First-principles data

Formula, Case, Method, Remark, Quadrupole coupling C_Q of ¹⁷O [MHz]
a-InGaZnO4 cooled at a rate of 3 × 10¹² K/s, "O atom (bonded to 1 Ga and 2 Zn at 1.87 to 2.03 Å), undefected host, quenched structure no. 4", LAK on r²SCAN geometries, such values missed their lab check; a learned potential made the glass, -1.29